Simulation summary

NaRbZnS2 (P3m1) | DFT-HSE06 | density: 2.991 g/cm³ | mean distance to the nearest neighbour: 2.622 Å | lattice constant a: 4.278 Å | lattice constant c: 8.336 Å | mean distance from the Rb site to its 7 nearest neighbours: 3.461 Å
Zr₃Nb (Pmm2, no. 25) | DFT-PBEsol | density: 7.288 g/cm³ | mean distance to the nearest neighbour: 2.978 Å | lattice constant a: 3.543 Å | lattice constant b: 4.739 Å | lattice constant c: 4.974 Å | mean distance from the Nb site to its 12 nearest neighbours: 3.118 Å